Calculated properties

Within HISS + transition-state theory with r2SCAN prefactors, oxygen vacancy (V_O) in amorphous indium gallium zinc oxide with In:Ga:Zn = 2:3:1 (N = 174 atoms, sample 2) (remark: a learned potential made the glass; not checked against measurements; corrected for the glass's own relaxation) is found to have a log10 D0 (cm²/s), q = +2, 100–400 °C of -0.7.
Within r2SCAN + transition-state theory, H_i in a-In-Zn-O (In:Zn = 1:1) (N = 162 atoms, sample 1) (remark: a learned potential made the glass; the activation energy is too high, to judge by measurements) is found to have a log10 D0 (cm²/s), q = +1, 100–400 °C of -1.9.
Within r2SCAN + transition-state theory, H_i in a-Ga-Zn-O (Ga:Zn = 1:2) (N = 156 atoms, sample 3) (remark: a learned potential made the glass; the activation energy is too high, to judge by measurements) is found to have a log10 D0 (cm²/s), q = +1, 100–400 °C of -1.5.